DFT results

Within HSE06, SnPbS3 (C2/m) (in the BaSnS3 lattice) is found to have a calculated direct gap Eg,dir of 1.418 eV. Measurements on unstrained SnPbS3 (orthorhombic, Pnma) find a band gap of 1.05 eV.

Within evGW0@r2SCAN, AlInZn3S6 (R3m) is found to have a calculated direct gap Eg,dir of 0.963 eV.

CdMgRb2F6 (Fm-3m) (+1.5% equibiaxial strain in (001)) was studied in vdW-DF-C09, where its calculated direct gap Eg,dir equals 5.044 eV.

Within HSE03, Cu2BeSiS4 (I-42m) (+1% equibiaxial strain in (100)) is found to have a calculated direct gap Eg,dir of 2.589 eV.

InSc6YN8 (Cmmm) was studied in BEEF-vdW, where its calculated direct gap Eg,dir equals 0.503 eV.

ZnMg3O4 (P4/mmm) was studied in HSE06, where its calculated direct gap Eg,dir equals 5.370 eV.

Ca4NAsTe (Cmcm) was studied in HISS, where its calculated direct gap Eg,dir equals 2.225 eV.

cobalt diarsenide (CoAs2) (P21/c) was studied in r2SCAN, where its calculated direct gap Eg,dir equals 0.302 eV. As measured, it has a band gap of 0.35 eV (thermal gap, approximate).

NbAgK2O4 (I-4) was studied in HSE06, where its calculated direct gap Eg,dir equals 4.411 eV.

Within rSCAN, aluminum(III) oxide (Al2O3) (P63/mmc) is found to have a calculated direct gap Eg,dir of 5.285 eV. In experiments on Al2O3 (α (corundum), R-3c), the band gap is 9.0 eV (approximate value).

Within r2SCANh, AlGaSb2 (P21/m) is found to have a calculated direct gap Eg,dir of 0.860 eV.

BaNa2SiTe4 (I-42m) (in the Na2BaSiSe4 lattice) was studied in mBEEF, where its calculated direct gap Eg,dir equals 1.364 eV.